bare α-quartz SiO$_2$(0001) closed by siloxane bridges, etch step (*O)SiF3 + Cl2(g) → *OCl + SiClF3(g) (Cl2 breaking the last Si-O back bond; once the site has reacted with 3 HF), computational cell spanning 1.44 nm² in the surface plane by transition-state theory on HSE06-D3(BJ)//r2SCAN+rVV10 with a CCSD(T) cluster correction (remark: r2SCAN+rVV10 missed its lab check on barriers; a lower path may exist) → base-10 logarithm of the reaction rate in s⁻¹ per unoccupied site, starting from the gaseous reactant at 1 Torr and 25 °C -51.7, base-10 logarithm of the reaction rate in s⁻¹ per unoccupied site, starting from the gaseous reactant at 1 Torr and 250 °C -28.7, base-10 logarithm of the reaction rate in s⁻¹ per unoccupied site, starting from the gaseous reactant at 1 Torr and 600 °C -16.3, log10 of the forward rate constant (s⁻¹) at 25 °C, starting from the adsorbed reactant -45.5, log10 of the forward rate constant (s⁻¹) at 250 °C, starting from the adsorbed reactant -21.2
fluorinated (10$\bar{1}$0)-oriented wurtzite ZnO, fluorine areal density 11.9×10¹⁴ cm⁻², ligand transfer F* + CH3COCl → Cl* + CH3COF, which hands Cl to a top Zn atom (originally bonded to 4 F and 1 O), simulation cell with a 1.34 nm² cross-section parallel to the surface by transition-state theory on HSE06-D3(BJ)//r2SCAN+rVV10 (remark: r2SCAN+rVV10 missed its lab check on barriers; a higher saddle may lie on the way; the barrier may be largely the molecule's release from another site; the surface is metastable, as it has a lower form) → log10 of the rate per vacant site in s⁻¹ for barrier crossing from the gas phase, 1 Torr and 150 °C 2.5, log10 of the rate per vacant site in s⁻¹ for barrier crossing from the gas phase, 1 Torr and 250 °C 2.2, log10 of the rate per vacant site in s⁻¹ for barrier crossing from the gas phase, 1 Torr and 350 °C 2.0
otherwise hydrogen-terminated Si(001)-2×1 surface, reaction Sb(CH3)3(g) → Sb(CH3)2* + CH3* (dissociative adsorption) at the two atoms of one dimer (bare Si and bare Si), calculated in a cell of 2.36 square nanometers by transition-state theory on RPBE//r2SCAN+rVV10 (remark: r2SCAN+rVV10 missed its lab check on barriers) → base-10 logarithm of the forward reaction rate (s⁻¹ per vacant site) for the gaseous reactant at 1 Torr and 400 °C -5.3, base-10 logarithm of the forward reaction rate (s⁻¹ per vacant site) for the gaseous reactant at 1 Torr and 600 °C -3.7, base-10 logarithm of the forward reaction rate (s⁻¹ per vacant site) for the gaseous reactant at 1 Torr and 800 °C -2.7, base-10 logarithm of the forward reaction rate (s⁻¹ per vacant site) for the gaseous reactant at 1 Torr and 1000 °C -1.9, log_10 k(400 °C) for barrier crossing by the adsorbed reactant (k in s⁻¹) 3.0, log_10 k(600 °C) for barrier crossing by the adsorbed reactant (k in s⁻¹) 5.2
Ge(100)-(2×1), with one H on each dimer atom, reaction Ge-H* + GaMe3 → Ge-Me* + GaHMe2 (ligand's swap with surface hydrogen), 1.28 nm² cell by transition-state theory on ωB97M-V//r2SCAN+rVV10 (remark: not checked against measurements) → log₁₀ of the rate of crossing the barrier from the gas, per free site, in s⁻¹, at p = 1 Torr and T = 100 °C -13.2, log₁₀ of the rate of crossing the barrier from the gas, per free site, in s⁻¹, at p = 1 Torr and T = 200 °C -10.6, log₁₀ of the rate of crossing the barrier from the gas, per free site, in s⁻¹, at p = 1 Torr and T = 300 °C -8.8, log₁₀ of the rate of crossing the barrier from the gas, per free site, in s⁻¹, at p = 1 Torr and T = 400 °C -7.6, base-10 logarithm of the rate constant (s⁻¹) at 100 °C, with the adsorbed state as the initial state -7.2, base-10 logarithm of the rate constant (s⁻¹) at 200 °C, with the adsorbed state as the initial state -3.1
amorphous AlF$_3$ model, ligand transfer F* + B(CH3)3 → CH3* + BF(CH3)2, which hands CH3 to a top Al atom (originally bonded to 5 F), simulation cell with a 1.39 nm² cross-section parallel to the surface by transition-state theory on ωB97M-V//r2SCAN+rVV10 (remark: r2SCAN+rVV10 missed its lab check on barriers; a higher saddle may lie on the way; one site of one small amorphous model) → log10 of the rate per vacant site in s⁻¹ for barrier crossing from the gas phase, 1 Torr and 150 °C -5.5, log10 of the rate per vacant site in s⁻¹ for barrier crossing from the gas phase, 1 Torr and 250 °C -4.4, log10 of the rate per vacant site in s⁻¹ for barrier crossing from the gas phase, 1 Torr and 350 °C -3.7, base-10 logarithm of the forward rate constant in s⁻¹ at 150 °C, with the adsorbed state as the initial state 0.2, base-10 logarithm of the forward rate constant in s⁻¹ at 250 °C, with the adsorbed state as the initial state 2.4, base-10 logarithm of the forward rate constant in s⁻¹ at 350 °C, with the adsorbed state as the initial state 4.0
bare InP(110), reaction SiH4(g) → SiH3* + H* (dissociative adsorption; SiH3 goes to the P atom and H to the In atom) at two top atoms that face each other across a trough (bare In and bare P), calculated in a cell of 1.47 square nanometers by transition-state theory on HSE06-D3(BJ)//r2SCAN+rVV10 (remark: r2SCAN+rVV10 missed its lab check on barriers) → base-10 logarithm of the forward reaction rate (s⁻¹ per vacant site) for the gaseous reactant at 1 Torr and 400 °C 2.8, base-10 logarithm of the forward reaction rate (s⁻¹ per vacant site) for the gaseous reactant at 1 Torr and 550 °C 2.7, base-10 logarithm of the forward reaction rate (s⁻¹ per vacant site) for the gaseous reactant at 1 Torr and 700 °C 2.7, log_10 k(400 °C) for barrier crossing by the adsorbed reactant (k in s⁻¹) 8.6, log_10 k(550 °C) for barrier crossing by the adsorbed reactant (k in s⁻¹) 9.0, log_10 k(700 °C) for barrier crossing by the adsorbed reactant (k in s⁻¹) 9.2
clean InN(000-1)-2×2 with In adatoms, reaction C3H8(g) → CH(CH3)2* + H* (dissociative adsorption; CH(CH3)2 goes to the In adatom and H to the N rest atom) at an adatom and the nearest rest atom (bare In and bare N), 1.30 nm² cell by transition-state theory on HSE06-D3(BJ)//r2SCAN+rVV10 (remark: r2SCAN+rVV10 missed its lab check on barriers; a spin crossing wasn't calculated) → log₁₀ of the rate of crossing the barrier from the gas, per free site, in s⁻¹, at p = 1 Torr and T = 400 °C 4.1, log₁₀ of the rate of crossing the barrier from the gas, per free site, in s⁻¹, at p = 1 Torr and T = 550 °C 4.0, log₁₀ of the rate of crossing the barrier from the gas, per free site, in s⁻¹, at p = 1 Torr and T = 700 °C 3.9, base-10 logarithm of the rate constant (s⁻¹) at 400 °C, with the adsorbed state as the initial state 11.1, base-10 logarithm of the rate constant (s⁻¹) at 550 °C, with the adsorbed state as the initial state 11.5, base-10 logarithm of the rate constant (s⁻¹) at 700 °C, with the adsorbed state as the initial state 11.8
β-Si$_3$N$_4$(0001) surface terminated with 6.0 Cl and 6.0 NH per nm², etch step Cl2(g) → Cl (near the surface, with no covalent bond to it) + Cl (on the site's own Si), with the surface's Si-Cl parted, which frees Cl, where Cl isn't free, but shares its unpaired electron with Cl, 2.6 Å away (the first reaction of Cl2 near the Si-N back bond (to *N) of (*N)2(*NH)SiCl), simulation cell with a 1.50 nm² cross-section parallel to the surface by transition-state theory on HSE06-D3(BJ)//r2SCAN+rVV10 (remark: r2SCAN+rVV10 missed its lab check on barriers; a spin crossing wasn't calculated; another bond may react more easily; its electronic state is in doubt) → log10 of the rate per vacant site in s⁻¹ for barrier crossing from the gas phase, 1 Torr and 25 °C -52.0, log10 of the rate per vacant site in s⁻¹ for barrier crossing from the gas phase, 1 Torr and 250 °C -28.5, log10 of the rate per vacant site in s⁻¹ for barrier crossing from the gas phase, 1 Torr and 600 °C -15.8, base-10 logarithm of the forward rate constant in s⁻¹ at 25 °C, with the adsorbed state as the initial state -46.0, base-10 logarithm of the forward rate constant in s⁻¹ at 250 °C, with the adsorbed state as the initial state -21.2
otherwise clean AlN(11-20), reaction N2H4(g) + H* → N2H3* + H2(g) (exchange with a surface group; the molecule's H atom bonds to the surface group's H atom, and the rest of the molecule stays on the surface) at a surface Al atom, 1.07 nm² cell by transition-state theory on RPBE//r2SCAN+rVV10 (remark: not checked against measurements; the barrier may be largely the molecule's release from another site) → base-10 logarithm of the forward reaction rate (s⁻¹ per vacant site) for the gaseous reactant at 1 Torr and 1350 °C 2.4, base-10 logarithm of the forward reaction rate (s⁻¹ per vacant site) for the gaseous reactant at 1 Torr and 1600 °C 2.4, log_10 k(1100 °C) for barrier crossing by the adsorbed reactant (k in s⁻¹) 9.8, log_10 k(1350 °C) for barrier crossing by the adsorbed reactant (k in s⁻¹) 10.4, log_10 k(1600 °C) for barrier crossing by the adsorbed reactant (k in s⁻¹) 10.9
hydroxylated β-Ga$_2$O$_3$(010) with 5.8 terminal and 5.8 bridging OH/nm², reaction OH* + NH3 → NH2* + H2O (surface group's replacement), cell cross-section 1.37 nm² parallel to the surface by transition-state theory on r2SCAN+rVV10 (remark: not checked against measurements; the barrier may be largely the molecule's release from another site; the products lie above the transition state) → log₁₀ of the rate of crossing the barrier from the gas, per free site, in s⁻¹, at p = 1 Torr and T = 300 °C 3.0, log₁₀ of the rate of crossing the barrier from the gas, per free site, in s⁻¹, at p = 1 Torr and T = 400 °C 2.9, base-10 logarithm of the rate constant (s⁻¹) at 100 °C, with the adsorbed state as the initial state -0.3, base-10 logarithm of the rate constant (s⁻¹) at 200 °C, with the adsorbed state as the initial state 2.5, base-10 logarithm of the rate constant (s⁻¹) at 300 °C, with the adsorbed state as the initial state 4.4, base-10 logarithm of the rate constant (s⁻¹) at 400 °C, with the adsorbed state as the initial state 5.7
4H-SiC(0001), with one H on each top Si atom, reaction Si-H* + ZnEt2 → Si-ZnEt* + C2H6 (ligand exchange on a hydrogen-ended surface), 0.98 nm² cell by transition-state theory on r2SCAN+rVV10 (remark: not checked against measurements; on the hexagonally stacked one of this polytype's two terraces) → base-10 logarithm of the forward reaction rate (s⁻¹ per vacant site) for the gaseous reactant at 1 Torr and 100 °C -15.9, base-10 logarithm of the forward reaction rate (s⁻¹ per vacant site) for the gaseous reactant at 1 Torr and 200 °C -12.2, base-10 logarithm of the forward reaction rate (s⁻¹ per vacant site) for the gaseous reactant at 1 Torr and 300 °C -9.8, base-10 logarithm of the forward reaction rate (s⁻¹ per vacant site) for the gaseous reactant at 1 Torr and 400 °C -8.1, log_10 k(100 °C) for barrier crossing by the adsorbed reactant (k in s⁻¹) -8.9, log_10 k(200 °C) for barrier crossing by the adsorbed reactant (k in s⁻¹) -4.3
GaN(000$\bar{1}$) with adsorbed H, reaction GaCl(g) + H* → GaHCl* (insertion in a surface bond) at a surface N atom, 75% H coverage of the top-layer atoms, lateral cell area 1.05 nm² by transition-state theory on r2SCAN+rVV10 (remark: not checked against measurements) → log₁₀ of the rate of crossing the barrier from the gas, per free site, in s⁻¹, at p = 1 Torr and T = 700 °C 1.8, log₁₀ of the rate of crossing the barrier from the gas, per free site, in s⁻¹, at p = 1 Torr and T = 900 °C 2.0, log₁₀ of the rate of crossing the barrier from the gas, per free site, in s⁻¹, at p = 1 Torr and T = 1100 °C 2.2, base-10 logarithm of the rate constant (s⁻¹) at 700 °C, with the adsorbed state as the initial state 4.5, base-10 logarithm of the rate constant (s⁻¹) at 900 °C, with the adsorbed state as the initial state 5.9, base-10 logarithm of the rate constant (s⁻¹) at 1100 °C, with the adsorbed state as the initial state 7.0
clean amorphous Al$_2$O$_3$ surface, etch step CCl4(g) → CCl3 (near the surface, with no covalent bond to it) + Cl (on 1 Al), with the surface's Al-O formed, where the CCl3 is held as a cation (CCl4 breaking its C-Cl bond), computational cell spanning 1.11 nm² in the surface plane by transition-state theory on RPBE//r2SCAN+rVV10 (remark: not checked against measurements; one patch of a glass that a learned potential made) → base-10 logarithm of the reaction rate in s⁻¹ per unoccupied site, starting from the gaseous reactant at 1 Torr and 250 °C -6.0, base-10 logarithm of the reaction rate in s⁻¹ per unoccupied site, starting from the gaseous reactant at 1 Torr and 600 °C -2.9
amorphous HfF$_4$ model, ligand transfer F* + CCl4 → Cl* + CFCl3, which hands Cl to a top Hf atom (originally bonded to 6 F), simulation cell with a 1.39 nm² cross-section parallel to the surface by transition-state theory on r2SCAN+rVV10 (remark: this method missed its lab check on barriers; one site of one small amorphous model; the saddle may be that of another motion) → log10 of the rate per vacant site in s⁻¹ for barrier crossing from the gas phase, 1 Torr and 150 °C 0.5, log10 of the rate per vacant site in s⁻¹ for barrier crossing from the gas phase, 1 Torr and 250 °C 0.7, log10 of the rate per vacant site in s⁻¹ for barrier crossing from the gas phase, 1 Torr and 350 °C 0.8, base-10 logarithm of the forward rate constant in s⁻¹ at 150 °C, with the adsorbed state as the initial state 6.3, base-10 logarithm of the forward rate constant in s⁻¹ at 250 °C, with the adsorbed state as the initial state 7.4, base-10 logarithm of the forward rate constant in s⁻¹ at 350 °C, with the adsorbed state as the initial state 8.2
hydroxylated (111) surface of bixbyite-type In$_2$O$_3$, bearing 3.4 bridging OH groups per square nanometre, reaction O-InCl2* + H2O → O-InCl(OH)* + HCl (co-reactant's ligand exchange; following O-H* + InCl3 → O-InCl2* + HCl; the grafted In is bonded to one O and one OH of the surface), cell cross-section 1.78 nm² parallel to the surface by transition-state theory on r2SCAN+rVV10 (remark: this method missed its lab check on barriers; a higher saddle may lie on the way; the products lie above the transition state; the saddle may be that of another motion) → log₁₀ of the rate of crossing the barrier from the gas, per free site, in s⁻¹, at p = 1 Torr and T = 300 °C -1.5, log₁₀ of the rate of crossing the barrier from the gas, per free site, in s⁻¹, at p = 1 Torr and T = 400 °C -0.7, base-10 logarithm of the rate constant (s⁻¹) at 100 °C, with the adsorbed state as the initial state -8.4, base-10 logarithm of the rate constant (s⁻¹) at 200 °C, with the adsorbed state as the initial state -3.5, base-10 logarithm of the rate constant (s⁻¹) at 300 °C, with the adsorbed state as the initial state -0.3, base-10 logarithm of the rate constant (s⁻¹) at 400 °C, with the adsorbed state as the initial state 1.9
diamond(111) bearing one H atom on each of its top C atoms, etch step (*C)3CH + H2O(g) → (*C)2CH(OH) + *CH (H2O breaking the C-C back bond), computational cell spanning 0.88 nm² in the surface plane by transition-state theory on HSE06-D3(BJ)//r2SCAN+rVV10 with a ωB97M-V cluster correction (remark: r2SCAN+rVV10 missed its lab check on barriers) → base-10 logarithm of the reaction rate in s⁻¹ per unoccupied site, starting from the gaseous reactant at 1 Torr and 25 °C -110.5, base-10 logarithm of the reaction rate in s⁻¹ per unoccupied site, starting from the gaseous reactant at 1 Torr and 250 °C -61.8, base-10 logarithm of the reaction rate in s⁻¹ per unoccupied site, starting from the gaseous reactant at 1 Torr and 600 °C -35.7, log10 of the forward rate constant (s⁻¹) at 25 °C, starting from the adsorbed reactant -104.8